Ti$_2$B$_3$ (C2/c, no. 15), Al atom occupying a B lattice site (Al$_{\mathrm{B}}$) (site 3 of 3), 1 in 30 by DFT-HSE06 -> near-Fermi-level density of states (DOS, window half-width ≈ 0.4 eV) 0.219 states/eV per atom
RbBeI$_3$ (C2/m, no. 12), neutral I vacancy defect (Vac$_{\mathrm{I}}$) (3-fold site), 30-atom cell by DFT-HSE06 -> calculated widest band gap in the vicinity of the Fermi level 2.123 eV, calculated gap between the highest occupied and lowest unoccupied levels 2.123 eV, total magnetization of the cell 1 μB, maximum spin magnetic moment on a single atom 0.213 μB
ScRuNiZn (F-43m, no. 216) by DFT-HSE06 -> near-Fermi-level density of states (DOS, window half-width ≈ 0.2 eV) 0.419 states/eV per atom, mean carrier speed at the Fermi energy 6.577 10⁵ m/s
Sc8As3Te3Se (R-3m) by SCAN+rVV10 -> near-Fermi-level density of states (DOS, window half-width ≈ 0.4 eV) 0.507 states/eV per atom
SrBe$_2$N$_2$ (101) (I4/mcm, no. 140), 8.9 Å film by SG4 -> EA 1.95 eV
YMoN$_3$ (110) (Pmc2$_1$, no. 26), 12.1 Å film by r2SCAN+D3(BJ) -> ionization energy 6.13 eV
Zr$_2$TiN$_2$ (010) (C2/m, no. 12), 4.6 Å film by DFT-PBEsol -> surface energy 1.74 J m-2
Hf$_2$TiRh$_3$ (101) (P4/mmm, no. 123), 8.8 Å film by DFT-r2SCAN -> mean distance to the closest neighbouring atom 2.628 Å, film thickness (nucleus to nucleus) 7.744 Å, smallest interatomic separation 2.478 Å
Ir3Ge7-type molybdenum antimonide, W atom occupying a Mo lattice site (W$_{\mathrm{Mo}}$), 16.7% W by DFT-r2SCAN -> unit-cell parameter a 9.628 Å, average nearest-neighbor distance at the 9-coordinate dopant site 2.857 Å, relative change in mean atomic volume 0.219 %
IrCuIn4 (P4/mmm), neutral Ir vacancy, 24-atom cell, from the pure elements by r2SCAN+rVV10 -> defect formation enthalpy ΔH$_f$ 1.04 eV
InGa2As2Sb (Imm2) by MACE-MPA-0 (machine-learned potential) -> lowest optical phonon frequency at Γ (imaginary shown as negative) 51.64 cm-1
ScInAl, (11-20) film, about 14 Å thick, with Cd for the outermost Al by DFT-HSE06 -> near-Fermi-level density of states (DOS, window half-width ≈ 0.2 eV) 0.412 states/eV per atom
PuOsB4 (Cmmm) by DFT-HSE06 (remark: not the ground state) -> near-Fermi-level density of states (DOS, window half-width ≈ 0.4 eV) 0.117 states/eV per atom, near-E$_F$ spin polarization 21.49 %, maximum spin magnetic moment on a single atom 4.422 μB
Mg$_2$Rh (10-10) (P-62m, no. 189), 19.4 Å film by DFT-r2SCAN -> vacuum work function 3.76 eV
SrIr$_2$Zn (R-3m, no. 166), Fe atom occupying an Ir lattice site (Fe$_{\mathrm{Ir}}$), 1 in 16 by DFT-PBEsol -> unit-cell parameter a 4.381 Å, unit-cell parameter c 16.08 Å, average nearest-neighbor distance at the 7-coordinate dopant site 2.551 Å, relative change in mean atomic volume -0.508 %
Sb6SSe3Te5 (P1) by r2SCAN+D3(BJ) -> calculated widest band gap in the vicinity of the Fermi level 0.291 eV, calculated gap between the highest occupied and lowest unoccupied levels 0.291 eV
La$_2$FeAlO$_6$ (100) (I4/m, no. 87), 10.8 Å film by WC (remark: not the ground state; doubtful: it includes the strain energy of another functional's geometry) -> surface energy 1.24 J m-2
BaCuAs (001) (P2$_1$3, no. 198), 13.2 Å film by AM05 (remark: doubtful: it includes the strain energy of another functional's geometry) -> surface energy 0.74 J m-2
PtPd4InGe (P4/mmm), neutral In-on-Pd antisite, 28-atom cell, from the pure elements by DFT-r2SCAN -> defect formation enthalpy ΔH$_f$ 0.21 eV
BaEr$_2$NiO$_5$ (100) (Immm, no. 71), 3.7 Å film by r2SCAN+SOC -> net magnetic moment μ 0.88 μB/atom
Mn$_3$Ni (10-10) (P6$_3$/mmc, no. 194), 8.5 Å film by DFT-r2SCAN -> surface energy 2.99 J m-2
A15 V$_3$Ni by DFT-PBEsol -> near-Fermi-level density of states (DOS, window half-width ≈ 0.4 eV) 1.334 states/eV per atom
Zr$_5$NO$_2$ (C2/c, no. 15) by r2SCAN+rVV10 -> ΔE$_f$ -2.00 eV per atom
TaSi$_2$C$_3$ (Cm, no. 8) by DFT-PBEsol -> near-Fermi-level density of states (DOS, window half-width ≈ 0.4 eV) 0.274 states/eV per atom